{"formula": "Gd in place of Hf at the 180° domain wall on (110) in polar orthorhombic (Pca21) HfO2", "case": "with the tetragonal pattern reversed and the polar layers in register, charge -1, defect at (0, 0, 0) of the non-polar parent's cell, one defect per 73 Å² of wall", "xc": "HSE06 on r2SCAN+rVV10 geometries", "remark": "not checked against measurements; uncorrected for its images' field, which can attract the wall", "defect–domain-wall binding energy (positive = attractive) [eV]": 0.058, "abs(ΔE) between the two domains [eV]": 0.003}
{"formula": "Rh(cyclo[CCHCHCHCH])(C2H4)2 adsorbed on Rh(100)", "xc": "RPBE//rev-vdW-DF2", "remark": "the same calculation in rev-vdW-DF2 missed its lab check; an adsorbate's ring lies on the surface, and has nearly left its metal", "ΔEf (vs. Rh(s), CH4(g), H2(g)) [eV]": 10.34}